r²SCAN gives the (10-10) face of Zr-Ni-Ga compound ZrNiGa [P-62m] (5.9 Å film) a mean distance to the nearest neighbour of 2.532 Å, a distance between the film's outermost nuclei of 4.486 Å and a shortest distance between two atoms of 2.434 Å. PBEsol predicts that the hafnium telluride Hf5Te8 [C2/m] has a volume of 27.3 Å³ per atom. PBEsol predicts that the Fe-Cu-Al-In compound FeCu2Al2In2 [F222] has a net moment of 0.07 μB per atom. SOGGA predicts that a neutral Ge_P center in BeGePAs [I212121] (64-atom cell, from the pure elements) (remark: doubtful: it includes the strain energy of another functional's geometry) has a defect formation energy of 1.22 eV. PBEsol gives the (1 0 1) face of lutetium molybdenum oxide Lu2MoO6 [I-42m] (15.4 Å film) an electron affinity of 3.46 eV. sX-LDA gives the Mg-Au-In compound Mg7Au2In [I4/mmm] a density of states within about 0.4 eV of the Fermi level of 0.340 states/eV per atom. PBEsol predicts that the Fe-Co-Pt-Ni compound FeCo2Pt3Ni2 [P4mm] has a volume of 12.4 Å³ per atom. SG4 gives the (11-20) surface of Y2RhZn6 [P-3m1] (11.1 Å film) (remark: doubtful: it includes the strain energy of another functional's geometry) a surface energy of 1.45 J/m². r²SCAN gives a Bi_Sb center (site 2 of 4) in In3Ga2PSb4 [R3m] (1 in 16) a substitution energy of 0.38 eV. LDA gives a neutral V_In center (site 4 of 4) in ordered InSe0.75S0.25 [R3m] (32-atom cell, from the pure elements) (remark: doubtful: it includes the strain energy of another functional's geometry) a defect formation energy of 2.56 eV. r²SCAN predicts that a neutral He_i center in Na3MoO3F3 [R3] (30-atom cell, from the pure elements) has a defect formation energy of 0.38 eV. r2SCAN+rVV10 predicts that the (1 1 0) face of Sc-Pd-Cu-Al compound Sc2PdCuAl4 [Amm2] (8.8 Å film) has a surface energy of 2.14 J/m². HSE06 gives a Sb_Ge center (site 1 of 4) in lanthanum yttrium nickel germanide LaYNi2Ge4 [C2] (1 in 16) a density of states within about 0.4 eV of the Fermi level of 0.320 states/eV per atom. LDA predicts that MgAg2GeO4(1 0 0) [I-4] (10.0 Å film) has an ionization potential of 6.37 eV. PBEsol gives the Ta-Nb-Fe compound Ta2Nb3Fe [Cm] an energy of formation of -0.01 eV per atom. r²SCAN predicts that a slab model of the (10-10) surface of tantalum chromium aluminum carbide TaCrAlC (about 8 Å thick (on the ordered crystal's own axes)) has a net moment of 0.45 μB per atom. N12 gives a neutral S_i center in In7GaSe6S2 [P3m1] (48-atom cell, from the pure elements) (remark: doubtful: it includes the strain energy of another functional's geometry) a defect formation energy of 0.99 eV. MACE-MPA-0 (machine-learned potential) predicts that a Mn_Ti center in Ti-Mo-Cu compound Ti2MoCu [P4/mmm] (1 in 16) has a substitution energy of 0.52 eV. HSEsol gives the Sc-Ag-Zn compound ScAg8Zn2 [C2/m] a theoretical band gap of 0.00 eV. PBEsol predicts that a neutral Ca vacancy in CaAg2Si2 [I4/mmm] (25-atom cell, from the pure elements) has a defect formation energy of 3.84 eV. PET-OMAD-S (machine-learned potential) predicts that a Sb_Bi center in scandium bismuth selenide Sc4BiSe2 [P21/m] (1 in 4) has a substitution energy of -0.57 eV. PET-OMat-S (machine-learned potential) predicts that ordered Ga0.4Al0.6 [R-3m] has an energy of formation of 0.03 eV per atom. MACE-MPA-0 (machine-learned potential) predicts that a Ce_Hf center in HfO2 (hafnium oxide) [P42/nmc] (1 in 8) has a substitution energy of 0.54 eV. HISS gives the (1 0 0) face of Sr-La-Sn compound SrLa2Sn2 [P4/mbm] (4.5 Å film) (remark: doubtful: it includes the strain energy of another functional's geometry) a surface energy of 0.89 J/m². r²SCAN gives the (001) surface of ZrIrGa2 [Cmcm] (12.8 Å film) a surface energy of 1.74 J/m². r²SCAN predicts that a neutral V_Sn center (10-fold site) in Pd-Ni-Sn compound PdNi2Sn4 [R-3m] (28-atom cell) has a density of states within about 0.4 eV of the Fermi level of 0.389 states/eV per atom. HSE06 gives the (1 0 1) face of Ta-Ru-Al compound Ta2Ru3Al [P4/mmm] (8.8 Å film) (remark: doubtful: it includes the strain energy of another functional's geometry) a surface energy of 3.06 J/m². r²SCAN gives the (1 1 1) face of hafnium cobalt boride Hf2Co6B [Fm-3m] (4.3 Å film) a density of states within about 0.2 eV of the Fermi level of 0.801 states/eV per atom, a spin polarisation near the Fermi level of -61.47 % and a largest spin moment on one atom of 1.189 μB. PBEsol predicts that a neutral Cl vacancy in Sr2CuO2Cl [R-3m] (24-atom cell) has a net spin moment of the cell of 1 μB and a largest spin moment on one atom of 0.012 μB. LDA gives a Ta_Pt center in B20 PtAl [P213] (1 in 32) a density of states within about 0.4 eV of the Fermi level of 0.242 states/eV per atom. r²SCAN gives a Te_S center in Cu2ZnSnS4 (CZTS) [I-4] (1 in 16) a lattice constant a of 5.462 Å, a lattice constant c of 10.90 Å, a mean distance from the doped site to its 4 nearest neighbours of 2.595 Å and a change in volume per atom of 2.489 %. PBEsol gives the (0 1 0) face of lanthanum cobalt carbide LaCoC2 [Cc] (13.5 Å film) (remark: doubtful: the gap is so narrow that the bands may be crossed or inverted) a theoretical band gap of 0.03 eV.